{"formula": "USAs", "sg": "P4/nmm", "experimental value": "ordered moment 1.2 μB (ZrSiS type, for U)", "xc": "DFT-PBEsol", "mean density of states in a window of roughly ±0.2 eV centred on E_F [states/eV per atom]": 1.641, "spin polarization near the Fermi level [%]": 76.53, "maximum local spin moment [Bohr magnetons]": 1.869}
{"formula": "rhombohedral BiSrF6", "sg": "R-3m, rhombohedral", "case": "P = 8 GPa", "xc": "DFT-PBEsol", "mean density of states in a window of roughly ±0.2 eV centred on E_F [states/eV per atom]": 0.323}
{"formula": "orthorhombic Pt4CoFe5", "sg": "Cmmm, orthorhombic", "xc": "DFT-PBEsol", "mean density of states in a window of roughly ±0.2 eV centred on E_F [states/eV per atom]": 0.802, "spin polarization near the Fermi level [%]": -44.27, "maximum local spin moment [Bohr magnetons]": 2.881}
{"formula": "orthorhombic Hg3Pt3La2", "sg": "Amm2, orthorhombic", "case": "biaxially strained by -0.8% in the (001) plane", "xc": "DFT (r2SCAN)", "mean density of states in a window of roughly ±0.2 eV centred on E_F [states/eV per atom]": 0.478, "energy relative to the unstrained structure [meV atom⁻¹]": 1.050, "mean in-plane stress (negative in compression) [GPa]": -0.874}
{"formula": "hexagonal ZnSnSSe", "sg": "P6_3mc, hexagonal", "case": "at the lattice parameters of HgZnSSe", "xc": "DFT (LDA)", "mean density of states in a window of roughly ±0.2 eV centred on E_F [states/eV per atom]": 0.054}
{"formula": "Pd3WSSe4", "sg": "P3m1", "xc": "MVS", "mean density of states in a window of roughly ±0.2 eV centred on E_F [states/eV per atom]": 0.557}
{"formula": "rhombohedral GaCu2CoSc4", "sg": "R-3m, rhombohedral", "case": "biaxially strained by +2.4% in the (10-10) plane", "xc": "hybrid DFT (HSE06)", "mean density of states in a window of roughly ±0.2 eV centred on E_F [states/eV per atom]": 0.486, "energy relative to the unstrained structure [meV atom⁻¹]": 9.752, "mean in-plane stress (negative in compression) [GPa]": 3.753}
{"formula": "ReSSe", "sg": "R3m", "xc": "DFT (LDA)", "mean density of states in a window of roughly ±0.2 eV centred on E_F [states/eV per atom]": 0.741, "average Fermi velocity [10⁵ m/s]": 3.302}
{"formula": "RbHgCO3F", "sg": "P-6m2", "xc": "DFT-PBEsol", "mean density of states in a window of roughly ±0.2 eV centred on E_F [states/eV per atom]": 0.296}
{"formula": "purple plague (AuAl2)", "sg": "Fm-3m", "case": "+1% biaxial strain in the (111) plane", "xc": "DFT-PBEsol", "mean density of states in a window of roughly ±0.2 eV centred on E_F [states/eV per atom]": 0.307, "average Fermi velocity [10⁵ m/s]": 10.77, "energy relative to the unstrained structure [meV atom⁻¹]": 1.685, "mean in-plane stress (negative in compression) [GPa]": 1.733}
{"formula": "ordered NbS1.5Te0.5", "case": "2D sheet, uniaxial strain ε_xx = -0.8%, x ∥ shortest lattice vector", "xc": "r2SCAN+rVV10", "mean density of states in a window of roughly ±0.2 eV centred on E_F [states/eV per atom]": 0.772}
{"formula": "monoclinic Cu4Ag3Rh", "sg": "P2/m, monoclinic", "xc": "hybrid DFT (HSE06)", "mean density of states in a window of roughly ±0.2 eV centred on E_F [states/eV per atom]": 0.353}
{"formula": "tetragonal La2ZnC2", "sg": "I4/mmm, tetragonal", "xc": "AM05", "mean density of states in a window of roughly ±0.2 eV centred on E_F [states/eV per atom]": 0.307}
{"formula": "cubic Zn3Sn", "sg": "Pm-3m, cubic", "xc": "PBEsol+SOC", "mean density of states in a window of roughly ±0.2 eV centred on E_F [states/eV per atom]": 0.372}
{"formula": "cubic Ir7Ti", "sg": "Fm-3m, cubic", "xc": "DFT (r2SCAN)", "mean density of states in a window of roughly ±0.2 eV centred on E_F [states/eV per atom]": 0.683, "Voigt–Reuss–Hill shear modulus [GPa]": 214.5, "modulus of elasticity (Hill average) [GPa]": 534.5, "elastic modulus C11 [GPa]": 571.6, "elastic modulus C12 [GPa]": 239.7, "elastic modulus C44 [GPa]": 254.8}
{"formula": "tetragonal SnAu2Sb", "sg": "P4/mmm, tetragonal", "case": "+1.6% [110] uniaxial strain, lateral dimensions fixed", "xc": "PBEsol+D3", "mean density of states in a window of roughly ±0.2 eV centred on E_F [states/eV per atom]": 0.456, "average Fermi velocity [10⁵ m/s]": 11.13}
{"formula": "orthorhombic Ru5Mo", "sg": "Cmmm, orthorhombic", "xc": "DFT (r2SCAN)", "mean density of states in a window of roughly ±0.2 eV centred on E_F [states/eV per atom]": 1.039}
{"formula": "trigonal Sc2KI6", "sg": "P-31m, trigonal", "xc": "DFT-PBEsol", "mean density of states in a window of roughly ±0.2 eV centred on E_F [states/eV per atom]": 1.088}
{"formula": "tetragonal ScSbS", "sg": "P4/nmm, tetragonal", "case": "uniaxial [001] strain of +3%", "xc": "hybrid DFT (HSE06)", "mean density of states in a window of roughly ±0.2 eV centred on E_F [states/eV per atom]": 0.061}
{"formula": "monoclinic Au3Ni2La2", "sg": "C2/m, monoclinic", "xc": "DFT-PBEsol", "mean density of states in a window of roughly ±0.2 eV centred on E_F [states/eV per atom]": 0.494}
{"formula": "cubic TlCuPdZr", "sg": "F-43m, cubic", "xc": "OFR2", "mean density of states in a window of roughly ±0.2 eV centred on E_F [states/eV per atom]": 0.380, "average Fermi velocity [10⁵ m/s]": 5.032}
{"formula": "cubic CoRhMnGe", "sg": "F-43m, cubic", "xc": "PBEsol+SOC", "mean density of states in a window of roughly ±0.2 eV centred on E_F [states/eV per atom]": 0.298, "maximum local spin moment [Bohr magnetons]": 3.324, "largest magnitude of the atomic orbital moment μ_L [Bohr magnetons]": 0.037}
{"formula": "hexagonal PbCuLa", "sg": "P6_3mc, hexagonal", "case": "at the lattice parameters of DyCuPb", "xc": "HSE12", "mean density of states in a window of roughly ±0.2 eV centred on E_F [states/eV per atom]": 0.110}
{"formula": "monoclinic GaNi4Ca4", "sg": "C2/m, monoclinic", "xc": "DFT (LDA)", "mean density of states in a window of roughly ±0.2 eV centred on E_F [states/eV per atom]": 0.556}